Computed values

When LaZnAl in C2/m is calculated with HSE06, the calculated bandgap is 0.00 eV.